Calculated properties

PET-MAD-S 1.6 (machine-learned potential) run on Ag2SCl6 (C2/m) finished: lowest optical phonon at the zone centre (negative if imaginary) = -25.27 cm⁻¹
GGA-PBEsol run on RhPt3 (Pm-3m) finished: formation energy = -0.01 eV/atom